the study of a defect (r2SCAN, against HSE06's band edges) predicts that a Ru-on-Ti substitution in β-aluminium titanate (space group Cmcm, No. 63) has an E_f(defect) at EF = (EV + EC)/2 for the most favorable chemical potentials of 1.27 eV and a defect formation energy at mid-gap on the lowest-energy site under the most favorable growth conditions of 1.27 eV.

r2SCAN+rVV10 gives the rubidium palladium fluoride Rb₂PdF₅ (space group P4/mmm, No. 123) a modulus of elasticity of 37 GPa.

DFT (PBEsol) gives Ti₆CO₂ (space group P-31m, No. 162) a magnetization M of 0.00 μB per atom.

the study of doping limits (r2SCAN+rVV10, against HSE06's band edges) gives Ba2GeTe2S2 (space group P21/m) an n-type Fermi-level limit below EC of -0.134 eV and a p-type doping limit relative to the valence band maximum of -0.32 eV.

r2SCAN+rVV10 gives the (20-1) surface of AgAlTeS (space group Cc) a surface energy γ of 0.53 J/m2.

HSE06 hybrid DFT predicts that LaZn2PN4 (space group P3121) has an atomic volume of 12.1 Å^3/atom.

r2SCAN meta-GGA predicts that the (110) GdMoO₄Cl surface (space group C2/m, No. 12) has a surface energy γ of 0.49 J/m2.

r2SCANh predicts that Ag₈HfGe₃Se₄S₈ (space group Cm, No. 8) has a formation enthalpy of -0.44 eV atom⁻¹.

r2SCAN+rVV10 predicts that In2SbHSe2 (space group P21/m) (no spin) has a density of 5.12 g/cm³ and an E_coh of 2.98 eV atom⁻¹.

G0W0 from r2SCAN predicts that the barium indium aluminum telluride BaInAlTe₄ (space group P4/nbm, No. 125) has a calculated minimum direct gap minus fundamental gap from G0W0, excluding exciton binding of 0.16 eV.

RPBE gives a (110) slab of ZrTi₂Co₃ intermetallic (space group P4/mmm, No. 123) a DFT-RPBE adsorption energy E_ads of O of -2.306 eV.

r2SCAN+rVV10 gives the (01-12) α-tantalum hemicarbide surface an electron work function of 3.80 eV.

r2SCAN meta-GGA predicts that the chromium cobalt boride Cr₉CoB₆ (space group I4/m, No. 87) has an atomic volume of 9.1 Å^3/atom.

r2SCAN meta-GGA predicts that the (01-15) surface of LiNbO3-type ZnTiO3 (space group R3c) has a surface energy γ of 1.22 J/m2.

r2SCAN meta-GGA gives Ca₃Pt₂Al₃ intermetallic (space group Cmcm, No. 63) a shear modulus μ of 28 GPa and a modulus of elasticity of 73 GPa.

r2SCAN+rVV10 predicts that the (11-1) surface of Ag2Ga2Te3S (space group C2) has a surface energy γ of 0.43 J/m2.